Formula  Symmetry  Case  Theory  Nearest-neighbour P–Ge distance, charge state 0 [Å]  P off-site displacement, q = 0 [Å]  Nearest-neighbour P–Ge distance, charge state -1 [Å]  P off-site displacement, q = -1 [Å]
triclinic Ge4Se3S  P-1  phosphorus-on-sulfur substitution, alloy with ordered site occupancies  HSE06 hybrid DFT  2.44  0.20  2.44  0.16